First-principles data

PBEsol predicts that cubic Ta₅W₃ (Im3̄m) (remark: doubtful) has a mixing energy relative to W and Ta in the Im3̄m structure of -69.22 meV per atom.